We ran r2SCAN on tetragonal Sc2MgP2 [P4/mbm, No. 127] and found that its reflectance (450 nm) is 44 %, its reflectance (550 nm) is 46 %, its reflectance (633 nm) is 51 % and its reflectance (650 nm) is 51 %.

We ran r2SCAN on tetragonal LaMg2Cu2 [I4/mmm, No. 139] and found that its reflectance (450 nm) is 51 %, its reflectance (550 nm) is 69 %, its reflectance (633 nm) is 70 % and its reflectance (650 nm) is 70 %.

When rhombohedral Li2SrZn2Ge2 [R-3m, No. 166] is calculated with r2SCAN, the reflectance (450 nm) is 41 %, the reflectance (550 nm) is 44 %, the reflectance (633 nm) is 41 % and the reflectance (650 nm) is 40 %.

When tetragonal W3NiIr4 [I4/mmm, No. 139] is calculated with r2SCAN, the reflectance (450 nm) is 60 %, the reflectance (550 nm) is 62 %, the reflectance (633 nm) is 62 % and the reflectance (650 nm) is 61 %.